Simulation summary

Within rev-vdW-DF2//r²SCAN+rVV10, the reaction O-SiHCl2* + H2O → O-SiCl2(OH)* + H2 (co-reactant's ligand exchange; following O-H* + SiHCl3 → O-SiHCl2* + HCl; the grafted Si is bonded to one O of the surface) on α-cristobalite SiO2(101) surface with 4.9 single silanol groups/nm² (calculated in a cell of 1.63 square nanometers) (remark: r2SCAN+rVV10 missed its lab check on barriers) is found to have an activation barrier (from the adsorbed state) of 1.27 eV, a transition-state energy (relative to the separated reactants) of 0.60 eV and a reverse barrier (from the adsorbed products) of 1.75 eV.
The etch step CH3F(g) → CH3 (on 1 Si) + F (on 1 Si) (CH3F breaking its C-F bond) on bare Si(111), with adatoms and rest atoms (2×2) (1.54 nm² cell) was studied in HSE06-D3(BJ)//r²SCAN+rVV10 (remark: not checked against measurements), where its activation barrier (from the adsorbed state) equals 0.67 eV, its transition-state energy (relative to the separated reactants) equals 0.41 eV, its reverse barrier equals 4.32 eV and its overall barrier (largest rise from any state to a later one) equals 0.67 eV.
Within RPBE//r²SCAN+rVV10, the reaction Br* + H* → HBr(g) (recombinative desorption) at an adatom and the nearest rest atom (Ge-Br and Ge-H) on Ge(111)-2×2 adatom surface, otherwise clean (cell cross-section 1.66 nm² parallel to the surface) (remark: r2SCAN+rVV10 missed its lab check on barriers; no saddle was found) is found to have an activation barrier of 1.15 eV.